Calculated properties

B3LYP-D4/C-PCM with 12 explicit outer waters gives [Cu(C3H6NO3)(H2O)4]⁺(aq) (octahedral, doublet, ligand bound by 1 amine N and 1 carboxyl O, protonated at alcohol O; ligand, in any protonation state: L-serinate) a mean bond length from Cu to the ligand's amine N of 2.002 Å, a mean bond length from Cu to the ligand's carboxyl O of 2.009 Å, a mean bond length from Cu to water of 2.256 Å, a number of hydrogen bonds donated to the outer waters of 10 and a number of hydrogen bonds accepted from the outer waters of 6.